Computed values

compound & symmetry & system & functional & magnetization M [μB/atom] \\
\hline
La2CoHfO6 & Fm-3m & constrained to the La2CoTiO6 lattice & HSE06 & 0.09 \\